Simulation summary

| Crystal | Symmetry | System | Functional | Surface energy [J/m2] |
|---|---|---|---|---|
| Re2Al | I4/mmm, No. 139 | (001)-oriented surface | RPBE | 2.51 |
| MgBeSn2As4 | I-4, No. 82 | (100)-oriented surface | r²SCAN+rVV10 | 0.98 |
| Y2PbO | I-42d, No. 122 | (110)-oriented surface | DFT (r2SCAN) | 0.66 |
| Ni3Sn | P63/mmc | (21-30) surface, no spin | DFT (r2SCAN) | 1.68 |
| ZnIn2SnP4 | I-4, No. 82 | (121)-oriented surface | r²SCAN+rVV10 | 1.03 |
| SrAl4O7 | C2/c, No. 15 | (001)-oriented surface | r²SCAN+rVV10 | 1.59 |
| Y2TiN | Immm | (001) surface | DFT (r2SCAN) | 0.87 |
| CaAl5 | P6/mmm, No. 191 | (30-31)-oriented surface | r²SCAN+rVV10 | 1.03 |
| Nb14S5 | Pnma, No. 62 | (101)-oriented surface | r²SCAN+rVV10 | 2.02 |
| CdZn4Te4S | Imm2, No. 44 | (100)-oriented surface | r²SCAN+rVV10 | 0.46 |
| AgTa2F12 | P-1, No. 2 | (001)-oriented surface | r²SCAN+D4 | 0.09 |
| PaMnSi2 | Pnma, No. 62 | (001)-oriented surface | r²SCAN+rVV10 | 2.02 |